Computed values

We ran DD-PBE0 on HSE06 geometries on Zn on a lattice site in Si (charge -1, spin 1/2, about Cs symmetry, nucleus: Si with 4 Si at 2.35 to 2.36 Å, 3.8 Å from the atom with the most spin) (remark: the isotropic part lacks core polarization) and found that its isotropic hyperfine constant a(²⁹Si) is -12.2 MHz and its anisotropic ²⁹Si hyperfine constant b (A∥ = a + 2b) is -4.20 MHz.